Simulation summary

Q: What does PBEsol give for SrGe₂Se₃ (P3̄m1, no. 164)?
A: The elastic Debye temperature is 300.1 K.

Task: estimate the PBEsol result for CaZnP (C2/m).
Answer: elastic Debye temperature 357.6 K

Q: What does SG4 give for Zn2Cd2Se3Te (Pm)?
A: The elastic Debye temperature is 197.9 K.

Task: estimate the PET-OMAD-S (machine-learned potential) result for Sr2AuSb (Amm2).
Answer: elastic Debye temperature 187.9 K

Task: estimate the PET-OMat-S (machine-learned potential) result for Ga₄Te₃SSe₂ (Cm, no. 8).
Answer: elastic Debye temperature 165.5 K

Q: What does rVV10 give for CaMgRb2I6 (Pm)?
A: The elastic Debye temperature is 122.9 K.

Q: What does PBEsol give for PbThRb₂S₄ (P2/m, no. 10)?
A: The elastic Debye temperature is 219.8 K.

Task: estimate the PBEsol result for Au₃Rb₂CsSb₂ (R3̄m, no. 166).
Answer: elastic Debye temperature 118.8 K

Q: What does PBEsol give for Ca4P2HI (R-3m)?
A: The elastic Debye temperature is 294.7 K.

Task: estimate the r2SCAN result for TlAgS (Pnma, no. 62).
Answer: elastic Debye temperature 135.6 K

Q: What does SevenNet-0+D3(BJ) (machine-learned potential) give for Pb₂La₂S₃OCl₂ (Pm, no. 6)?
A: The elastic Debye temperature is 144.9 K.

Task: estimate the HISS+SOC result for AlLiNa₂I₄ (I4/mmm, no. 139).
Answer: elastic Debye temperature 162.8 K

Task: estimate the PBEsol result for CaMgZnWO6 (R3).
Answer: elastic Debye temperature 446.0 K

Task: estimate the vdW-DF2 result for GaInAl₂AsSb₃ (Amm2, no. 38).
Answer: elastic Debye temperature 231.5 K

Task: estimate the PBEsol result for FeSc₂KO₆ (R3̄, no. 148).
Answer: elastic Debye temperature 539.2 K

Q: What does PET-OMat-S (machine-learned potential) give for Co3NiCu8 (P-3m1)?
A: The elastic Debye temperature is 393.3 K.

Task: estimate the PET-MAD-S 1.6 (machine-learned potential) result for SnSi₂CGe₂ (Imm2, no. 44).
Answer: elastic Debye temperature 407.9 K

Q: What does HSE06 give for Pt₅Hf (Cmmm, no. 65)?
A: The elastic Debye temperature is 281.6 K.

Task: estimate the PBEsol result for Al₂CuY (Cmcm, no. 63).
Answer: elastic Debye temperature 425.9 K

Task: estimate the PBEsol result for Cu₂Te₂S (C2/m, no. 12).
Answer: elastic Debye temperature 173.8 K

Task: estimate the PBEsol result for LaSrNO (R3m, no. 160).
Answer: elastic Debye temperature 377.0 K

Q: What does PBEsol give for Mg2VO3 (C2/m)?
A: The elastic Debye temperature is 810.7 K.

Q: What does PBEsol give for CaBeSi2N4 (I-4)?
A: The elastic Debye temperature is 689.0 K.

Q: What does PBEsol give for SnCdO₃ (R3c, no. 161)?
A: The elastic Debye temperature is 446.7 K.

Q: What does PBEsol give for Ga₂RhMg₃ (Immm, no. 71)?
A: The elastic Debye temperature is 290.7 K.

Task: estimate the PBEsol result for ZrCaP₂ (R3̄m, no. 166).
Answer: elastic Debye temperature 455.2 K

Q: What does PBEsol give for Sr2CuZn (R3m)?
A: The elastic Debye temperature is 162.4 K.

Task: estimate the rev-vdW-DF2 result for HgAsAlSeTe₃ (P1, no. 1).
Answer: elastic Debye temperature 143.3 K

Q: What does PBEsol give for PdKCsCl₄ (Pmmm, no. 47)?
A: The elastic Debye temperature is 156.2 K.

Task: estimate the PET-OMAD-S (machine-learned potential) result for Al₂GaPAs₂ (Imm2, no. 44).
Answer: elastic Debye temperature 370.6 K

Task: estimate the PET-OMAD-S (machine-learned potential) result for In4AlP4As (Imm2).
Answer: elastic Debye temperature 296.0 K

Task: estimate the r2SCAN result for Zr2ZnGa5 (Cmmm).
Answer: elastic Debye temperature 412.5 K